[B3LYP-D4/C-PCM with 12 explicit outer waters] aqueous-phase [VO(C4H4O6)(OH)(H2O)2], octahedral, singlet, ligand bound by 1 alcohol O and 1 carboxyl O, protonated at alcohol O and carboxyl O; ligand, in any protonation state: L-tartrate: number of solute–outer water hydrogen bonds with the solute as acceptor = 5